Computed values

We ran PET-OMat-S (machine-learned potential) on W2Mo2Co (#8) and found that its average volume per atom is 15 Å3/atom.
When a neutral Ga vacancy (9-fold site) in Sr2IrGa2 (C2/m) (30-atom cell, from the pure elements) is calculated with PET-OMat-S (machine-learned potential), the formation energy is 1.2 eV.
When the (010) surface of MoNiB2 (P21/m) (7.6 Å film) is calculated with MACE-MPA-0 (machine-learned potential), the specific surface energy is 3.2 J/m^2.
When Cu3In (#12) is calculated with HSE06, the average DOS within approximately ±0.4 eV of the Fermi level is 0.230 states/eV per atom.